When Sc3Zr3IrTe2 (P-62m) is calculated with DFT (r2SCAN), the bare plasma frequency ω_pl is 2.90 eV, the rms Fermi velocity ⟨v_F²⟩^(1/2) is 3.24 ×10⁵ m/s, the ρ_0 × λ is 19.4 ×10⁻¹⁶ Ω m², the lowest plasma frequency ω_p is 1.77 eV, the ω_p,max is 4.35 eV and the resistivity scaling figure of merit ρλ for the best axis is 8.74 ×10⁻¹⁶ Ω m².
When Ca2NiCu4Ga3 (P-4m2) is calculated with DFT (r2SCAN), the bare plasma frequency ω_pl is 5.55 eV, the rms Fermi velocity ⟨v_F²⟩^(1/2) is 6.52 ×10⁵ m/s, the ρ_0 × λ is 10.8 ×10⁻¹⁶ Ω m², the lowest plasma frequency ω_p is 4.13 eV, the ω_p,max is 6.14 eV and the resistivity scaling figure of merit ρλ for the best axis is 8.92 ×10⁻¹⁶ Ω m².
We ran DFT (r2SCAN) on Co2HfGe (Fm-3m) and found that its bare plasma frequency ω_pl is 3.23 eV, its rms Fermi velocity ⟨v_F²⟩^(1/2) is 5.72 ×10⁵ m/s, its ρ_0 × λ is 27.4 ×10⁻¹⁶ Ω m² and its current spin polarisation P is 100 %.
When Hf6NbIr5 (Cmmm) is calculated with DFT (r2SCAN), the bare plasma frequency ω_pl is 4.34 eV, the rms Fermi velocity ⟨v_F²⟩^(1/2) is 5.17 ×10⁵ m/s, the ρ_0 × λ is 14.0 ×10⁻¹⁶ Ω m², the lowest plasma frequency ω_p is 4.00 eV, the ω_p,max is 4.88 eV and the resistivity scaling figure of merit ρλ for the best axis is 11.5 ×10⁻¹⁶ Ω m².
We ran DFT (r2SCAN) on Nb4Mo2Ga3C3 (C2/c) and found that its bare plasma frequency ω_pl is 3.34 eV, its rms Fermi velocity ⟨v_F²⟩^(1/2) is 3.64 ×10⁵ m/s, its ρ_0 × λ is 17.5 ×10⁻¹⁶ Ω m², its lowest plasma frequency ω_p is 2.11 eV, its ω_p,max is 3.87 eV and its resistivity scaling figure of merit ρλ for the best axis is 13.5 ×10⁻¹⁶ Ω m².
We ran DFT (r2SCAN) on PuAgCd (P-6m2) and found that its bare plasma frequency ω_pl is 3.15 eV, its rms Fermi velocity ⟨v_F²⟩^(1/2) is 2.84 ×10⁵ m/s, its ρ_0 × λ is 16.5 ×10⁻¹⁶ Ω m², its lowest plasma frequency ω_p is 2.68 eV, its ω_p,max is 3.92 eV and its resistivity scaling figure of merit ρλ for the best axis is 10.5 ×10⁻¹⁶ Ω m².
When MgNiRhGa (F-43m) is calculated with DFT (r2SCAN), the bare plasma frequency ω_pl is 5.32 eV, the rms Fermi velocity ⟨v_F²⟩^(1/2) is 5.57 ×10⁵ m/s and the ρ_0 × λ is 12.1 ×10⁻¹⁶ Ω m².
When ordered W0.75Mo0.25 (P2/m) is calculated with DFT (r2SCAN), the bare plasma frequency ω_pl is 7.48 eV, the rms Fermi velocity ⟨v_F²⟩^(1/2) is 9.06 ×10⁵ m/s, the ρ_0 × λ is 8.39 ×10⁻¹⁶ Ω m², the lowest plasma frequency ω_p is 7.37 eV, the ω_p,max is 7.60 eV and the resistivity scaling figure of merit ρλ for the best axis is 8.13 ×10⁻¹⁶ Ω m².